With r2SCAN+rVV10, we obtain for neodymium-doped tetragonal HfO2 (space group P42/nmc) with Nd on 6.25% of its cation sites and compensating vacancies on 1.56% of its O sites (stress-free, Hf30Nd2O63 SQS supercell, one configuration) (remark: the tetragonal cell is distorted, and is tetragonal only on average) a mean Bader net atomic charge on neodymium of 2.22 e, a mean Bader net atomic charge on hafnium of 2.73 e and a mean Bader net atomic charge on oxygen of -1.37 e.